rhombohedral cerium neodymium samarium nitride (Ce$_3$Nd$_4$SmN$_8$) (R$\bar{3}$m) / DFT (r2SCAN) / partial DOS of Ce 5d states at E$_F$ per eV and Ce atom: 0.20 / partial DOS of Ce 4f states at E$_F$ per eV and Ce atom: 1.78 / partial DOS of Nd 5d states at E$_F$ per eV and Nd atom: 0.31 / partial DOS of Sm 5d states at E$_F$ per eV and Sm atom: 0.17 / partial DOS of N 2p states at E$_F$ per eV and N atom: 0.043